Q: What does PET-OMAD-S (machine-learned potential) give for YZnPO (R-3m)?
A: The V/N is 16.0 Å3/atom.

Q: What does PET-MAD-S 1.6 (machine-learned potential) give for Lu4IrCuZn2 (R-3m)?
A: The V/N is 19.5 Å3/atom.